[DFT-PBEsol] orthorhombic HfZrO4 [Pmmn, no. 59], (010) surface, 7.1 Å thick film: ionization potential = 5.85 eV
[DFT-PBE] tetragonal Na2CdSnS4 [I-42m, no. 121], (001) surface, 6.6 Å thick film: ionization potential = 6.33 eV